Computed values

Compound  Space group  System  Functional  Remark  Result
RbAu3Se2  P-3m1, #164  antimony-on-selenium substitution (SbSe), 8.33% Sb-doped  DFT-PBEsol  -  lattice constant a 5.978 Å; mean distance from the doped site to its 3 nearest neighbours 2.618 Å; change in volume per atom 0.074 %
Sb4SSe3I4  Pm, #6  neutral selenium-on-iodine antisite (SeI) (site 3 of 4), calculated in a cell of 24 atoms  PBE+D3(BJ)  -  net spin moment of the cell 0.974 μB; largest spin moment on one atom 0.173 μB
(11-20)-oriented InGaNAs surface  P3m1, #156  thickness t = 3.7 Å  DFT-PBE  -  surface energy -0.13 J/m2
In5Ga3O12  P1  -  DFT-PBE  -  formation energy -1.61 eV/atom
tetradymite-type Bi2SeTe2  R-3m, #166  -  PBE+D3(BJ)  -  volume 31.7 Å³/atom
B1 MgSe  -  neutral oxygen interstitial (O_i), Se-rich environment, 32 atoms per supercell  SevenNet-l3i5 (machine-learned potential)  -  formation energy -0.66 eV
ordered ZnSe0.5S0.5  P-4m2, #115  -  RPBE  -  energy of mixing from ZnS and ZnSe in the F-43m structure 9.997 meV/atom
anti-PbCl2-type Cs2Se  -  -  DFT-PBEsol  -  volume 42.3 Å³/atom
W2S3Se  P3m1  -  GFN1-xTB (tight binding)  -  calculated widest gap near the Fermi level 1.006 eV; calculated gap between filled and empty levels 1.006 eV
ordered Ge0.25Si0.75O2  Cmmm, #65  neutral silicon vacancy (VSi) (site 2 of 2), calculated in a cell of 24 atoms  DFT-PBE  -  mean outward shift of the defect site's first shell of neighbours 0.114 Å; largest shift of a host atom 0.135 Å
HgSnCO  R3m, #160  -  DFT-r2SCAN  -  lattice constant a 3.577 Å; lattice constant c 18.04 Å
Li  Im-3m, #229  substitutional hafnium (HfLi), substituted fraction x = 1/54  DFT (LDA)  doubtful: it includes the strain energy of another functional's geometry  substitution energy 2.24 eV
(11-20)-oriented NiAgIn surface  P3m1, #156  thickness t = 6.6 Å  DFT (LDA)  -  calculated band gap 0.00 eV
(001)-oriented K2Au2GeSe4 surface  Fddd, #70  thickness t = 11.8 Å  DFT-PBE  -  electron affinity 3.44 eV
(110)-oriented zinc-blende InN surface  -  thickness t = 7.1 Å  DFT (LDA)  -  surface energy 1.61 J/m2
Na3Ag2F5  Immm  -  DFT-PBEsol  -  calculated widest gap near the Fermi level 0.629 eV; calculated gap between filled and empty levels 0.629 eV